Formula  Case  Theory  Remark  Result
uncovered (111) face of rhodium  surface Rh atom (bonded to 9 Rh, and to Si of the adsorbate; 0.1 Å above the adsorbate-free surface's top heavy atom) beside reacted SiMeCl3 (split into CH3Cl2Si (on Rh) and Cl (on Rh)), coverage 1.01 per nm²  r2SCAN on r2SCAN+rVV10 geometries  other products may be lower  ground-state Bader charge of Rh -0.57 e; final-state Bader charge of Rh, including the core-hole charge -0.60 e
single Rh atom on unsupported single-vacancy (SV) graphene, one C removed and the 3 vacancy-edge atoms exchanged for N  where it lands  r2SCAN+rVV10  -  Bader charge on the Rh atom 0.61 e; Hirshfeld-partitioned spin magnetization on Rh 1.36 Bohr magnetons; total magnetic moment 2 Bohr magnetons; minimum Rh–N distance 2.06 angstrom